Simulation summary

Formula & Space group & Theory & Energy difference ΔE with respect to the zincblende phase [meV atom⁻¹] \\
\hline
6H-SiC & P63mc & GFN1-xTB (tight binding) & 14.23 \\